DFT results

Formula; System; Functional; Remark; Cell volume divided by the number of cation sites [Å3]; c/a; Total magnetic moment of the cell (spin only, ferromagnetic initialization) [μB]
chromium-doped AlN, hexagonal BN-like polymorph with planarity enforced, 33.3% cation-site doping; stress-free, one quasi-random Al32Cr16N48 cell; r2SCAN+rVV10; an electronic state is unsure; 20.04; 1.231; 48